Simulation summary

Task: estimate the r2SCAN result for H at an interstitial site in low-density amorphous InGaZnO4, ρ = 4.75 g cm⁻³ (charge +1, as a hydroxyl whose O is bonded to Zn at 2.01 Å, Ga at 2.15 Å, In at 2.30 Å, with the next O 1.84 Å from H) (remark: a learned potential made the glass; this method's wavenumbers just missed their lab check).
Answer: harmonic O-H stretch wavenumber 3219 cm-1, O-H bond length 0.993 Å and Bader charge of H 0.61 e